First-principles data

Crystal  Case  Theory  Remark  Removal energy (at the easiest site found, with any ligands taken from the surface) [eV]
silicon (111) surface, fully hydrogen-terminated with one H per top Si atom, after adsorbing 1.7 H per nm²  removal of one surface atom as SiH2(g), surface area of 1.15 nm² per cell  rev-vdW-DF2//r²SCAN+rVV10  not checked against measurements; a rebuilt layer, which a real surface needn't reach; an upper bound  4.20